Calculated properties

formula & symmetry & system & method & remark & result \\
\hline
monoclinic IrPt$_{3}$Si$_{4}$ & Cm, no. 8 & - & vdW-DF2 & - & density of states N(E) averaged over approximately E$_{F}$ ± 0.4 eV 0.233 states/eV per atom \\
cubic BiO$_{3}$Ru & Pm$\bar{3}$m, no. 221 & - & DFT (PBE) & - & density of states N(E) averaged over approximately E$_{F}$ ± 0.2 eV 0.706 states/eV per atom; spin polarisation of the electronic states near the Fermi level -48.15 %; highest spin magnetic moment among all atomic sites 0.691 μ_B \\
orthorhombic BFeMo & Fmmm, no. 69 & - & DFT (PBE) & - & average volume per atom 10.9 Å³/atom \\
monoclinic KLaS$_{4}$Si & P2$_{1}$/m, no. 11 & - & DFT (r2SCAN) & - & electron band mass 1.69 mₑ \\
orthorhombic AuPdSn$_{8}$ & C222, no. 21 & - & vdW-DF-C09 & - & average volume per atom 24.8 Å³/atom \\
tetragonal ordered Sn$_{0.5}$Ge$_{0.5}$Se$_{2}$ & I$\bar{4}$, no. 82 & -0.75% biaxial strain parallel to (001) & DFT (PBE) & - & static dielectric constant κ 10.9 \\
monoclinic GeO$_{6}$Si$_{2}$ & C2, no. 5 & +1.5% biaxial strain parallel to (100) & DFT (r2SCAN) & - & electron band mass 0.53 mₑ \\
orthorhombic ordered SnS$_{0.5}$Se$_{0.5}$ & Amm2, no. 38 & -1% biaxial strain parallel to (001) & rev-vdW-DF2 & - & average volume per atom 25.1 Å³/atom \\
CoAgCu & P3m1 & - & DFT (PBE) & - & density of states N(E) averaged over approximately E$_{F}$ ± 0.4 eV 0.806 states/eV per atom; highest spin magnetic moment among all atomic sites 1.644 μ_B \\
rhombohedral O$_{6}$Sc$_{2}$SrTi & R32, no. 155 & using the BaSc$_{2}$TiO$_{6}$ cell parameters & DFT (r2SCAN) & - & mean NN distance 1.978 Å; mean Sr-site bond distance (CN = 3) 2.384 Å \\
FeB-type titanium monosilicide & - & -1.5% [010] uniaxial strain & MACE-MPA-0 (machine-learned potential) & - & E(ε) − E(0) 1.877 meV per atom; σ (uniaxial, tension positive) -2.654 GPa \\
monoclinic F$_{8}$SbTa & C2/m, no. 12 & - & PBE+D3(BJ) & doubtful & electron band mass 3.44 mₑ \\
tetragonal ordered Ge$_{0.25}$Si$_{0.75}$ & P$\bar{4}$m2, no. 115 & - & DFT (PBEsol) & - & cell length a 3.880 Å; lattice parameter c 5.485 Å; calculated density 3.155 g/cm^3; mean NN distance 2.368 Å \\
ScInGa2O6 & R3 & +2.4% biaxial strain in the (0001) plane, other dimensions held & DFT (PBEsol) & - & computed direct band gap 2.218 eV \\
monoclinic hafnium germanate & Pc, no. 7 & - & MACE-MPA-0 (machine-learned potential) & - & isotropic shear modulus μ (Hill approximation) 83.68 GPa; E$_{VRH}$ 218.0 GPa; ν$_{VRH}$ 0.302; polycrystalline longitudinal sound velocity 6.023 km s⁻¹; aggregate shear-wave velocity V$_{S}$ 3.206 km s⁻¹; θ$_{D}$ from elastic constants 483.8 K \\
rhombohedral CSiTi$_{2}$ & R$\bar{3}$m, no. 166 & - & DFT (PBEsol) & - & lowest optical phonon frequency at Γ (imaginary shown as negative) 201.0 cm-1 \\